DFT results

crystal & space group & method & formation enthalpy [eV atom⁻¹] \\
\hline
Ba-Sr-Cu-Al compound BaSr2Cu6Al3 & C2/m, #12 & r²SCAN & -0.24 \\